r2SCAN+rVV10 gives Bi4B18SeS17 (P-3m1) a magnetization M of 0.00 μ_B/atom. r²SCAN predicts that Mn1 O2 Zn1 (I-42d) has a magnetization M of 0.00 μ_B/atom. r2SCAN+U predicts that Fe1 Mn2 O6 W1 (P1) (remark: the magnetic order is undecided) has a magnetization M of 0.60 μ_B/atom. r2SCAN+rVV10 gives Ga(HF2)F2 (P21/m) a magnetization M of 0.00 μ_B/atom. r²SCAN gives LaMn3AlN4 (P21/c) a magnetization M of 0.00 μ_B/atom. r²SCAN predicts that Fe3 Na1 O9 Zr2 (P-3c1) has a magnetization M of 0.00 μ_B/atom. r²SCAN gives Co1 Ge1 Mn2 N1 (P4/mmm) (remark: the magnetic order is undecided) a magnetization M of 0.30 μ_B/atom. r²SCAN gives Lu2Fe3Co4B3 (P6/mmm) (remark: the magnetic order is undecided) a magnetization M of 0.71 μ_B/atom. r2SCAN+rVV10 predicts that Al4 Bi4 Sc1 (Pm) has a magnetization M of 0.00 μ_B/atom. r²SCAN predicts that Mn1 O1 S3 Sr2 (Cmc2_1) has a magnetization M of 0.00 μ_B/atom. r²SCAN gives Ag2Th2N2TeSe (P4/nmm) a magnetization M of 0.00 μ_B/atom. r²SCAN predicts that Au2 Mo1 O6 Ru1 (P3) (remark: the magnetic order is undecided) has a magnetization M of 0.08 μ_B/atom. r²SCAN predicts that N2 Ti1 Y2 (Cmm2) has a magnetization M of 0.00 μ_B/atom. r²SCAN gives Al3 Co1 Mn2 (C2/m) a magnetization M of 0.00 μ_B/atom. r²SCAN predicts that Cr1 Se1 (P4_2/mmc) has a magnetization M of 2.00 μ_B/atom. r²SCAN predicts that N2 Re1 W1 (P-3m1) has a magnetization M of 0.00 μ_B/atom.